Computed values

crystal  method  remark  activation barrier from the adsorbed reactant [eV]
reaction Mo(CH3C(CH2)(CH3)N)((CH3)3CN)(N(CH3)2)2* → Mo((CH3)3CN)(N(CH3)2)2* + CH3C(CH2)(CH3)N* on Mo(110)  optB88-vdW//rev-vdW-DF2  the same calculation in rev-vdW-DF2 missed its lab check; only an estimate, as no saddle converged  0.86